DFT results

formula; space group; case; functional; remark; result
SrSi4O9; C2; -; r²SCAN; -; volume 11 Å^3/atom
Ag₃PtSc₄; P4/mmm, #123; -; MS0; -; formation energy -0.6 eV/atom
ordered AgInSe₁.₅Te₀.₅; C2, #5; -; PET-OMAD-S+D3(BJ) (machine-learned potential); -; minimum optical phonon frequency ω_min at the Γ point (imaginary modes negative) 17.46 cm⁻¹
IrN₂; P2₁/c, #14; uniaxially strained by +0.75% along [100]; B3LYP+SOC; -; volume 9 Å^3/atom
PtYLiSi; F-43m, #216; -; r²SCAN; -; volume 17 Å^3/atom
La₂CdSiO₆; R-3, #148; -; SCAN0; -; calculated bandgap 6.7 eV
SnInAu₈Pd₂; P-1, #2; -; LDA (VWN); -; DOS within ~0.4 eV of EF 0.323 states/eV per atom
MnScAgCl₆; P312, #149; -; HSE; without LO-TO splitting; highest Γ-point phonon frequency 298 cm⁻¹
BiTl₃Te₄; I4/mmm, #139; -; WC; doubtful: it includes the strain energy of another functional's geometry; formation energy -0.2 eV/atom
SrCa2Te3; P-3m1; -; GLLB-SC; -; directional harmonic mean hole mass ⟨1/mh*⟩⁻¹ 0.406 m_e
RhScLiP; F-43m, #216; -; PET-MAD-S 1.6 (machine-learned potential); -; formation energy -0.9 eV/atom
Ni₂Al; I4/mmm, #139; -; GGA-PBEsol; without LO-TO splitting; highest Γ-point phonon frequency 332 cm⁻¹
alpha-Sn; Fd-3m, #227; (001) plane strained biaxially by +2.4%, remaining dimensions unchanged; r²SCAN; -; "DOS within ~0.2 eV of EF 0.051 states/eV per atom; strain energy Es 11.66 meV per atom; mean in-plane normal stress in the tension-positive convention 2.070 GPa"
Cd₂SrBa₂; P-3m1, #164; -; vdW-DF3-opt2; -; DOS within ~0.2 eV of EF 1.246 states/eV per atom
PdSe₂Br₆; P-1, #2; pressure: 4 GPa; rVV10; without LO-TO splitting; highest Γ-point phonon frequency 263 cm⁻¹
B₂PSb; R3m, #160; -; GGA-PBEsol; -; "minimum optical phonon frequency ω_min at the Γ point (imaginary modes negative) 147.1 cm⁻¹; average lattice thermal conductivity at 300 K 161.3 W/m·K; κL perpendicular to c at 300 K 177.6 W/m·K; c-axis phonon thermal conductivity κph at T = 300 K 128.7 W/m·K; isotopically pure lattice thermal conductivity κ_pure at 300 K, averaged over x, y and z 201.4 W/m·K"